Zn2CdSe2Te [Cm, no. 8], neutral selenium-site vacancy (next to 1 Cd and 3 Zn), 36 atoms per supercell, pure elements as reference
functional: optB86b-vdW
remark: doubtful: it includes the strain energy of another functional's geometry
ΔEf: 2.89 eV

Y3CoAlS7 [P63], neutral Al-on-Y antisite, 24-atom cell, from the pure elements
functional: SevenNet-l3i5+D3(BJ) (machine-learned potential)
ΔEf: 3.73 eV

cubic ruthenium diselenide, neutral ruthenium-site vacancy, 24-atom supercell, Se-rich conditions
functional: PET-OMat-S (machine-learned potential)
ΔEf: 0.46 eV

NaGaAs [C2/m], neutral Ga vacancy, 36-atom cell, from the pure elements
functional: PBEsol
ΔEf: 1.81 eV

CuSc6Te2 [P-62m, no. 189], neutral tellurium-site vacancy, 27 atoms per supercell, pure elements as reference
functional: HSE06
remark: doubtful: it includes the strain energy of another functional's geometry
ΔEf: 4.47 eV

ZnV4C2S [P-6m2, no. 187], neutral zinc-site vacancy, 32 atoms per supercell, pure elements as reference
functional: AM05
remark: doubtful: it includes the strain energy of another functional's geometry
ΔEf: 2.38 eV

ordered Ge0.2Si0.8 [I41/a, no. 88], neutral silicon-site vacancy, 40-atom supercell, Si-rich conditions
functional: PET-OMat-S (machine-learned potential)
ΔEf: 3.34 eV

NbZrSi2As2 [P4mm, no. 99], neutral silicon self-interstitial, 24 atoms per supercell, pure elements as reference
functional: HSE06
remark: doubtful: it includes the strain energy of another functional's geometry
ΔEf: 2.91 eV

BaCaSn2O6 [Pmn21], neutral Ca-on-Ba antisite, 40-atom cell, from the pure elements
functional: r²SCAN
ΔEf: -0.12 eV

CuPdV2 [P4/mmm, no. 123], neutral vanadium-site vacancy, 32 atoms per supercell, pure elements as reference
functional: MACE-MPA-0 (machine-learned potential)
ΔEf: 1.64 eV

Ni5Co3 [P2/m, no. 10], neutral carbon interstitial, 32-atom supercell, Ni-rich conditions
functional: PBEsol
ΔEf: 0.67 eV

Ga6AgBa [P4/mmm, no. 123], neutral nitrogen interstitial, 32 atoms per supercell, pure elements as reference
functional: HSE06
remark: doubtful: it includes the strain energy of another functional's geometry
ΔEf: 0.61 eV

AuLaSi [P63mc, no. 186], neutral lanthanum-site vacancy, 24 atoms per supercell, pure elements as reference
functional: PBEsol
ΔEf: 4.40 eV

NbTaCN [P3m1, no. 156], neutral carbon-site vacancy (site 3 of 3), 48 atoms per supercell, pure elements as reference
functional: r²SCAN+SOC
remark: doubtful: it includes the strain energy of another functional's geometry
ΔEf: 1.25 eV

ordered Ga0.8Al0.2As0.2Sb0.8 [Cm, no. 8], neutral gallium-site vacancy (site 2 of 4), 30 atoms per supercell, pure elements as reference
functional: OFR2
remark: doubtful: it includes the strain energy of another functional's geometry
ΔEf: 2.70 eV

VHf3C4 [Pm-3m, no. 221], neutral vanadium-site vacancy, 32 atoms per supercell, pure elements as reference
functional: PET-OMAD-S (machine-learned potential)
ΔEf: 5.62 eV

VTiTa3C5 [R3m, no. 160], neutral tantalum-site vacancy (site 2 of 3), 40 atoms per supercell, pure elements as reference
functional: r²SCAN
ΔEf: 5.61 eV

RuZr5 [P4/mmm, no. 123], neutral zirconium-site vacancy (site 2 of 3), 24-atom supercell, Zr-rich conditions
functional: r²SCAN-L
remark: doubtful: it includes the strain energy of another functional's geometry
ΔEf: 3.03 eV

RbAuCdS2 [Pcca], neutral S vacancy, 40-atom cell, from the pure elements
functional: PBEsol
ΔEf: 1.92 eV

scheelite-type barium tungsten oxide [I41/a, no. 88], neutral oxygen self-interstitial, 24 atoms per supercell, pure elements as reference
functional: r²SCAN
ΔEf: 1.18 eV

ordered In0.5Al0.5As0.25Sb0.75 [P1, no. 1], neutral aluminum-on-arsenic antisite defect, 32 atoms per supercell, pure elements as reference
functional: r²SCAN
ΔEf: 2.67 eV

monazite-type lanthanum orthoarsenate, neutral arsenic-site vacancy, 24 atoms per supercell, pure elements as reference
functional: SevenNet-0 (machine-learned potential)
ΔEf: 6.99 eV

ordered Nb2In0.5Ga0.5C [P-6m2, no. 187], neutral argon interstitial, 32 atoms per supercell, pure elements as reference
functional: r²SCAN+SOC
remark: doubtful: it includes the strain energy of another functional's geometry
ΔEf: 7.07 eV

Ga6V6Hf [Immm, no. 71], neutral hafnium-on-vanadium antisite defect (site 2 of 2), 26 atoms per supercell, pure elements as reference
functional: HSE06
remark: doubtful: it includes the strain energy of another functional's geometry
ΔEf: 1.11 eV

SnNi5 [R32, no. 155], neutral nickel-site vacancy (next to 9 Ni and 3 Sn), 24-atom supercell, Ni-rich conditions
functional: r²SCAN
ΔEf: 0.64 eV

Ir5Sc2B4 [Fmmm, no. 69], neutral iridium-site vacancy (site 2 of 3), 33 atoms per supercell, pure elements as reference
functional: rMS-RPBEl
remark: doubtful: it includes the strain energy of another functional's geometry
ΔEf: 2.76 eV

NbTiCAs [P-3m1, no. 164], neutral carbon-on-arsenic antisite defect, 32 atoms per supercell, pure elements as reference
functional: optB88-vdW
remark: doubtful: it includes the strain energy of another functional's geometry
ΔEf: 2.20 eV

AlZn2Ag4 [Cmmm, no. 65], neutral aluminum-site vacancy, 28 atoms per supercell, pure elements as reference
functional: HSE06
remark: doubtful: it includes the strain energy of another functional's geometry
ΔEf: 0.84 eV

AgNi6S8 [R-3, no. 148], neutral sulfur-site vacancy (next to 4 Ni), 30 atoms per supercell, pure elements as reference
functional: r²SCAN
ΔEf: 0.86 eV

Ba2SeH2 [P-3m1, no. 164], neutral hydrogen-site vacancy, 30 atoms per supercell, pure elements as reference
functional: HSE06
remark: doubtful: it includes the strain energy of another functional's geometry
ΔEf: 1.10 eV

Ga4BAs5 [I-4, no. 82], neutral boron self-interstitial, 40 atoms per supercell, pure elements as reference
functional: PBEsol
remark: doubtful
ΔEf: 3.19 eV

SnPb5S2Te4 [Pm, no. 6], neutral lead-on-tellurium antisite defect (site 3 of 4), 24 atoms per supercell, pure elements as reference
functional: PBEsol
remark: doubtful
ΔEf: 2.24 eV